DFT results

orthorhombic MgGa2 (space group #55) | r²SCAN | formation energy -0.14 eV per atom [expt.: MgGa2 (phase not stated): formation enthalpy = -27.72 kJ/mol (derived from measured fusion and liquid mixing enthalpies, fusion and mixing calorimetry)]
triclinic CaAsP2 (space group #2) | HSE06 | formation energy -0.67 eV per atom
orthorhombic HfPd5 (space group #65) | r²SCAN | formation energy -0.65 eV per atom
triclinic MnH6C2P2O6 (space group #2) | r²SCAN | formation energy -1.30 eV per atom